First-principles data

antifluorite dirhodium phosphide, no grain boundaries, completely diffuse surface scattering, orientation average by r2SCAN + a Boltzmann size-effect model (remark: not checked against measurements; its bulk resistivity comes from a calculation that missed its lab check) -> ρ(295 K) of a square wire, w = h = 5 nm 22.1 micro-ohm cm, ρ(295 K) of a square wire, w = h = 10 nm 13.0 micro-ohm cm, ρ(295 K) of a square wire, w = h = 20 nm 8.40 micro-ohm cm, ρ(295 K) of a square wire, w = h = 50 nm 5.57 micro-ohm cm
D019 MoRh₃, single-crystalline, (101̄1) top surface, in-plane current with I ⟂ [1̄21̄0], specularity parameter p = 0 at all surfaces by r2SCAN + a Boltzmann size-effect model (remark: not checked against measurements; its bulk resistivity comes from a calculation that missed its lab check) -> ρ(295 K) of a square wire, w = h = 5 nm 41.2 micro-ohm cm, ρ(295 K) of a square wire, w = h = 10 nm 30.3 micro-ohm cm, ρ(295 K) of a square wire, w = h = 20 nm 24.8 micro-ohm cm
WAlB (Cmcm), averaged over orientations, single crystal with fully diffuse surfaces by RPBE + a Boltzmann size-effect model (remark: not checked against measurements; its bulk resistivity comes from a calculation that missed its lab check) -> ρ(295 K) of a square wire, w = h = 5 nm 98.9 micro-ohm cm, ρ(295 K) of a square wire, w = h = 10 nm 65.3 micro-ohm cm, ρ(295 K) of a square wire, w = h = 20 nm 48.1 micro-ohm cm, ρ(295 K) of a square wire, w = h = 50 nm 38.1 micro-ohm cm
CaZn₂Al₂ intermetallic (I4/mmm, No. 139), (001) surface orientation, [100] transport direction, no grain boundaries, purely diffuse surface scattering by r2SCAN + a Boltzmann size-effect model (remark: not checked against measurements; its bulk resistivity comes from a calculation that missed its lab check) -> ρ(295 K) of a square wire, w = h = 5 nm 28.8 micro-ohm cm, ρ(295 K) of a square wire, w = h = 10 nm 18.2 micro-ohm cm, ρ(295 K) of a square wire, w = h = 20 nm 12.8 micro-ohm cm